First-principles data

Formula, Symmetry, Case, Functional, Theoretical bandgap energy [eV]
Mg2Cd3Se5, R-3m, +5.4% shear strain between [1-100] and [11-20], DD-r2SCANH, 1.29
Ba2HfPtO6 (barium hafnium platinum oxide), "Fm-3m, cubic", -, M05, 4.82